Simulation summary

## BF3 in P63/m
GW (G0W0@r2SCAN) results
calculated band gap: 14.31 eV